{"formula": "cubic Y₂O₃", "sg": "Ia3̄", "case": "hafnium–vacancy complex (Hf_Y–V_O), charge +1, on the Y site with 6 O at 2.25 to 2.33 Å, atom: Y with 5 O at 2.22 to 2.32 Å, 2.3 Å from the defect", "xc": "r2SCAN meta-GGA", "remark": "the vacancy's electrons may be shared out unevenly", "QTAIM atomic charge of Y in the ground state [e]": 2.04, "change in Y Bader charge relative to the perfect crystal [e]": -0.16}